DFT results

Ni6As2P (P-6) | PBE | electronic density of states near the Fermi level (within about 0.4 eV): 0.567 states/eV per atom
NbTi3Si4 (Pmmm), Si(Ti)^× (site 1 of 3), 32-atom supercell | PBEsol | electronic density of states near the Fermi level (within about 0.4 eV): 0.572 states/eV per atom
Ti5C2N3 (I4/mmm), Hf substituting for Ti (next to 2 C and 4 N), 20% Hf | PBEsol | electronic density of states near the Fermi level (within about 0.4 eV): 0.316 states/eV per atom
strontium disilicide (I41/amd) | LDA | electronic density of states near the Fermi level (within about 0.4 eV): 0.284 states/eV per atom
ordered Hf0.5Ti0.5N (Pmmn), vanadium at the titanium position, substituted fraction x = 1/8 | PBE | electronic density of states near the Fermi level (within about 0.4 eV): 0.377 states/eV per atom
C40 niobium disilicide | PBE | electronic density of states near the Fermi level (within about 0.4 eV): 0.323 states/eV per atom
Hf6ZrC4N3 (R3m) | PBEsol | electronic density of states near the Fermi level (within about 0.4 eV): 0.205 states/eV per atom
Na2HgSn (F-43m), Au(Hg), substituted fraction x = 1/8 | PBEsol | electronic density of states near the Fermi level (within about 0.4 eV): 0.167 states/eV per atom
YCuAsP (P4/nmm) | r²SCAN | electronic density of states near the Fermi level (within about 0.4 eV): 0.210 states/eV per atom
TiPtSe2Te2 (Pm), S(Se) (next to 1 Pt and 2 Ti), substituted fraction x = 1/8 | r2SCAN+D3(BJ) | electronic density of states near the Fermi level (within about 0.4 eV): 0.256 states/eV per atom
GeSi3C3Sn (Cm) | revTPSS | electronic density of states near the Fermi level (within about 0.4 eV): 0.096 states/eV per atom
Sn2Si4C3Ge3 (P3m1), neutral Si vacancy (site 2 of 4), 36-atom cell | PBEsol | electronic density of states near the Fermi level (within about 0.4 eV): 0.184 states/eV per atom
ordered WGe0.5Si1.5 (Cmmm) | r²SCAN | electronic density of states near the Fermi level (within about 0.4 eV): 0.124 states/eV per atom
zirconium trialuminide (C2/m), Ga(Al) (site 3 of 3), substituted fraction x = 1/24 | r²SCAN | electronic density of states near the Fermi level (within about 0.4 eV): 0.240 states/eV per atom
HfZr2CN2 (Imm2), Cl(N) (site 1 of 2), doped with 10% chlorine | revPBE | electronic density of states near the Fermi level (within about 0.4 eV): 0.285 states/eV per atom
GeIn2Te4, two-dimensional (2D) nanosheet | WC | electronic density of states near the Fermi level (within about 0.4 eV): 0.289 states/eV per atom
Ni2AuAlSb2 (R3m), Sn(Sb) (4-fold site), substituted fraction x = 1/8 | r²SCAN | electronic density of states near the Fermi level (within about 0.4 eV): 0.382 states/eV per atom
TiCuAl4 (I-4m2), Pd(Cu), substituted fraction x = 1/4 | revPBE | electronic density of states near the Fermi level (within about 0.4 eV): 0.420 states/eV per atom
cubic perovskite BaNbO3 | LDA | electronic density of states near the Fermi level (within about 0.4 eV): 0.240 states/eV per atom
rock-salt yttrium arsenide (Fm-3m) | LDA | electronic density of states near the Fermi level (within about 0.4 eV): 0.114 states/eV per atom
WVS4 (P-6m2), Br(S) (next to 3 V), doped with 25% bromine | LDA (remark: doubtful: the average over energy may be far from the value at the Fermi level itself, and can even change the other way) | electronic density of states near the Fermi level (within about 0.4 eV): 0.131 states/eV per atom
C1b NiMnSb, Pb(Sb), substituted fraction x = 1/8 | PBEsol | electronic density of states near the Fermi level (within about 0.4 eV): 0.306 states/eV per atom | spin polarisation near the Fermi level: 66.16 % | total magnetic moment per cell: 31 Bohr magnetons | maximum local spin moment: 3.599 Bohr magnetons
ordered Hf0.25Zr0.5Ti0.25N (P2/m), Ti(Hf)^×, 32-atom supercell | r²SCAN | electronic density of states near the Fermi level (within about 0.4 eV): 0.374 states/eV per atom
GaAl3As4 (P-3m1) | PBE+D3 | electronic density of states near the Fermi level (within about 0.4 eV): 0.304 states/eV per atom
TiNb3C2N2 (P3m1) | PBE | electronic density of states near the Fermi level (within about 0.4 eV): 0.528 states/eV per atom
CuRu (P4/mmm) | BLYP | electronic density of states near the Fermi level (within about 0.4 eV): 1.249 states/eV per atom
Si7C (P-43m) | revPBE | electronic density of states near the Fermi level (within about 0.4 eV): 0.077 states/eV per atom | ΔH_mix from the Fd-3m end members C and Si: 178.0 meV atom⁻¹
TiIrO4 (Cmmm), N(O) (next to 2 Ir and 1 Ti), doped with 3.12% nitrogen | PBEsol | electronic density of states near the Fermi level (within about 0.4 eV): 0.361 states/eV per atom
Pb3Si2C3, As substituting for Pb (next to 1 C) in a sheet, 16.7% As | PBE | electronic density of states near the Fermi level (within about 0.4 eV): 0.190 states/eV per atom
Y2Re4Si2BC (C2/m) | RPBE | electronic density of states near the Fermi level (within about 0.4 eV): 0.483 states/eV per atom
Si4Ge2CSn (P3m1) | LDA | electronic density of states near the Fermi level (within about 0.4 eV): 0.172 states/eV per atom
ScHfSi (P63/mmc), V(Hf)^×, 36-atom supercell | PBEsol | electronic density of states near the Fermi level (within about 0.4 eV): 0.852 states/eV per atom